| Formula | Symmetry | System | Theory | Remark | Isotropic hyperfine parameter a for ⁴⁷Ti [MHz] |
|---|---|---|---|---|---|
| HfZrO4 | Pc | substitutional Ti on the Hf site (TiHf), polar orthorhombic phase, Hf and Zr in alternate (001) planes, charge -2, spin 1, about C1 symmetry, nucleus: Ti with 7 O at 2.15 to 2.41 Å, part of the defect and with the most spin | PBEsol on HSE06 geometries | transition-metal guests' couplings missed their lab check; much of the isotropic part may be the PAW potential's error; the orbital term is left out, and may be large | 28.5 |